Sc3NiAl5 (P-62m, #189) by r2SCAN => formation energy per atom -0.60 eV atom⁻¹
CoRhF6 (R-3, #148) by r2SCAN+rVV10 => formation energy per atom -2.00 eV atom⁻¹
Cs2CuAgO2 (Fmmm, #69) by HSE06 => formation energy per atom -0.86 eV atom⁻¹
ordered Mg0.8Zn0.2Se (R3m, #160) by LDA (remark: doubtful: it includes the strain energy of another functional's geometry) => formation energy per atom -1.12 eV atom⁻¹